crystal  space group  experiment  functional  E_f [eV atom⁻¹]
La2ScSi2  Immm  -  r²SCAN+SOC  -0.7
scheelite-type lanthanum orthoarsenate  -  LaAsO4 (P21/c): formation enthalpy = -1556.9 kJ/mol, or -2.6894 eV/atom (298 K)  DFT (r2SCAN)  -2.6
Ag2Pd3Zn  P4/mmm  -  DFT (PBEsol)  -0.2
In2PBi  I-42d  -  MACE-MPA-0 (machine-learned potential)  -0.1